Task: estimate the DFT (PBE) result for KAuI₃ [C2/m, no. 12].
Answer: magnetization M 0.00 Bohr magnetons per atom

Task: estimate the r²SCAN with independent particles and HSE06's gap, where absorption reaches 1 per μm result for PdGeF₈ [C2, no. 5] (gap: HSE06, wavelength: 589, thickness: 500) (remark: by direct transitions alone, 0.43 eV above the indirect gap).
Answer: photon energy at α = 1 × 10⁴ cm⁻¹ 3.14 eV

Q: What does r²SCAN+rVV10 give for Na₄SiSe₄ [P-42₁c, no. 114]?
A: The D_calc is 3.25 g/cm³, the decomposition energy (negative if stable) is 16 meV atom⁻¹ and the cohesive energy is 3.36 eV/atom.

Task: estimate the DFT (r2SCAN) result for Gd₂Ti₂O₇ pyrochlore.
Answer: largest local moment 6.82 μ_B, magnetization 0.00 T and energy by which FM order is favored over the best competing order -3 meV per magnetic atom
When it is measured, the ordered moment is 7 μB (pyrochlore, polycrystal, for Gd, 0.8 K, on the ordered three quarters of Gd spins, intermediate phase, 160Gd-enriched, polarised neutron diffraction).